{"formula": "Fe2PtNi", "sg": "I4/mmm, no. 139", "case": "(100) surface plane, film 3.6 angstroms in thickness", "xc": "BEEF-vdW", "work function [eV]": 4.86}
{"formula": "Sc4AuGa3", "sg": "P4/mmm", "case": "(110) surface, 11.8 Å film", "xc": "HSE06", "work function [eV]": 4.03}
{"formula": "AuCoS2", "sg": "P2/c, no. 13", "case": "(010) surface plane, film 13.2 angstroms in thickness", "xc": "r2SCAN", "work function [eV]": 5.10}
{"formula": "FeCoNi3", "sg": "I4mm, no. 107", "case": "(110) surface plane, film 3.5 angstroms in thickness", "xc": "r2SCAN+rVV10", "work function [eV]": 4.77}